Computed values

formula  symmetry  case  functional  mass per unit volume [g/cm^3]  E<sub>coh</sub> [eV per atom]  Fermi-level density of states [per eV per atom]
Zr8N7  P4/mmm  no spin  r2SCAN  7.11  7.09  0.333